Calculated properties

Formula & Space group & Case & lab value & Method & Result \\
\hline
CsHgClF2 & P4/mmm & - & - & r2SCAN+rVV10 & magnetic moment 0.00 μB per atom \\
Zr$_{3}$SrBa$_{2}$O$_{9}$ & P6$_{3}$/m, #176 & - & - & r2SCAN meta-GGA & mass density 5.70 g/cc; energy relative to competing phases 79 meV atom⁻¹; cohesive energy (E$_{coh}$) 6.75 eV atom⁻¹ \\
Mn$_{2}$Na$_{2}$Cl$_{7}$ & C2/m, #12 & - & - & r2SCAN+U & magnetic moment 0.82 μB per atom \\
MgB$_{2}$H$_{8}$ & P$\bar{3}$m1, #164 & orbitals: B H Mg & - & r2SCAN+rVV10 & calculated ΔE (lowest direct gap − fundamental gap, free-standing 1L) 0.05 eV; isolated-layer ionization energy IE (work function if metallic) 8.96 eV; ΔE$_{vac}$ across an isolated layer 0.00 eV; calculated ΔE$_{g}$ (free-standing 1L − bulk) 0.86 eV; areal magnetization of an isolated monolayer 0 μB per nm² \\
CdNaF$_{3}$ & R3c, #161 & - & - & r2SCAN meta-GGA & formation energy per atom -2.66 eV atom⁻¹ \\
PbGeF$_{6}$ & R$\bar{3}$, #148 & - & - & r2SCAN meta-GGA & atomic volume 12.6 Å³/atom \\
Na2TiTeO6 & R3 & - & - & r2SCAN meta-GGA & formation energy per atom -2.13 eV atom⁻¹ \\
ClO$_{2}$IrF$_{6}$ & Pmmn, #59 & - & - & r2SCAN+rVV10 & formation energy per atom -1.14 eV atom⁻¹ \\
MnFr$_{3}$O$_{4}$ & P2$_{1}$/m, #11 & - & - & r2SCAN+U & mass density 6.72 g/cc; energy relative to competing phases -186 meV atom⁻¹ \\
SnRhKBr$_{6}$ & P1, #1 & - & - & vdW-DF-cx & calculated minimum direct energy gap 1.25 eV \\
chalcopyrite AlAgS$_{2}$ & - & - & - & r2SCAN+rVV10 & G-modulus 19 GPa; Young's modulus 52 GPa \\
CrMgK$_{2}$F$_{6}$ & Pmc2$_{1}$, #26 & - & - & r2SCAN+U & maximum local magnetic moment 3.09 μ_B; magnetisation μ$_{0M}$ 0.00 T; magnetic energy difference ΔE = E$_{other}$ − E$_{FM}$ (lowest-energy other order) -3 meV per magnetic atom \\
MnFe2TcO6 & P-1 & - & - & r2SCAN+U & atomic volume 10.7 Å³/atom \\
AuScP2Se6 & P-31c & - & - & r2SCAN+rVV10 & mass density 5.36 g/cc; energy relative to competing phases 19 meV atom⁻¹; cohesive energy (E$_{coh}$) 3.67 eV atom⁻¹ \\
Mo$_{2}$VC$_{2}$ & R$\bar{3}$m, #166 & - & - & r2SCAN meta-GGA & magnetic moment 0.00 μB per atom \\
Bi$_{2}$PbCs$_{2}$ & Ibam, #72 & - & - & r2SCAN meta-GGA & atomic volume 52.1 Å³/atom \\
KCrC$_{2}$O$_{6}$ & R$\bar{3}$, #148 & - & - & r2SCAN+U & mass density 2.93 g/cc; energy relative to competing phases -76 meV atom⁻¹ \\
Cr$_{4}$Si$_{3}$F$_{24}$ & R$\bar{3}$, #148 & - & - & r2SCAN+U & maximum local magnetic moment 2.39 μ_B; magnetisation μ$_{0M}$ 0.20 T; magnetic energy difference ΔE = E$_{other}$ − E$_{FM}$ (lowest-energy other order) -2 meV per magnetic atom \\
BeCoSi & Cmcm, #63 & - & - & r2SCAN meta-GGA & formation energy per atom -0.29 eV atom⁻¹ \\
Tc$_{3}$CsTe$_{6}$ & P$\bar{1}$, #2 & - & - & r2SCAN+rVV10 & formation energy per atom -0.41 eV atom⁻¹ \\
Co$_{4}$Fe$_{2}$GdSi$_{2}$ & P4/mmm, #123 & - & - & r2SCAN meta-GGA & G-modulus 103 GPa; Young's modulus 253 GPa \\
PdMn$_{3}$B$_{4}$ & Pmmn, #59 & - & - & r2SCAN meta-GGA & maximum local magnetic moment 2.45 μ_B; magnetisation μ$_{0M}$ 1.13 T; absolute spin polarisation at the Fermi level 5 %; magnetic energy difference ΔE = E$_{other}$ − E$_{FM}$ (lowest-energy other order) 5 meV per magnetic atom \\
Fr2AgBi & Cmcm & - & - & HSE06 hybrid DFT & calculated minimum direct energy gap 0.96 eV \\
Pb2LuNbO6 & R3 & compare: mixture & - & LDA against the same mixture & LDA energy relative to the mixture of competing phases 20 meV atom⁻¹ \\
InBaI$_{2}$Cl & P$\bar{6}$m2, #187 & - & - & r2SCANh & atomic volume 41.2 Å³/atom \\
Ag$_{2}$F$_{5}$ & P4/m, #83 & - & - & r2SCAN meta-GGA & mass density 3.98 g/cc; DOS at E$_{F}$ 0.17 per eV per atom \\
LaCsPo$_{2}$ & R3m, #160 & - & - & HSEsol & magnetic moment 0.00 μB per atom \\
TaNaO$_{3}$ & R$\bar{3}$, #148 & - & TaNaO3 (perovskite type, Pnma): density 7.119 g/cm³ (X-ray cell volume) & r2SCAN meta-GGA & mass density 6.53 g/cc; energy relative to competing phases 28 meV atom⁻¹; cohesive energy (E$_{coh}$) 6.38 eV atom⁻¹ \\
chalcopyrite CuInS2 & I-42d & - & density 4.8 g/cm³ (roquesite, given as specific gravity) & r2SCAN meta-GGA & mass density 4.75 g/cc; energy relative to competing phases -43 meV atom⁻¹; cohesive energy (E$_{coh}$) 3.68 eV atom⁻¹ \\
PuLuO$_{4}$ & P4/mmm, #123 & - & - & r2SCAN meta-GGA & formation energy per atom -3.45 eV atom⁻¹ \\
CsRbPb2I6 & Fm-3m & - & - & HSE06 hybrid DFT & calculated bandgap energy 1.76 eV \\
NpAl2 & Fd-3m & - & - & r2SCAN meta-GGA & formation energy per atom -0.44 eV atom⁻¹ \\